DFT results

| Compound | Symmetry | Case | Functional | Result |
|---|---|---|---|---|
| BaY2O4 (barium yttrium oxide) | Fd-3m | (110) in-plane biaxial strain of +2.25% | PET-OMAD-S (machine-learned potential) | elastic strain energy 7.491 meV/atom; mean in-plane stress (negative in compression) 3.529 GPa |
| AlGaZn3S6 | R3m | - | HISS | calculated minimum direct energy gap 0.811 eV; hole conductivity effective mass (directional harmonic mean) 0.497 m_0 |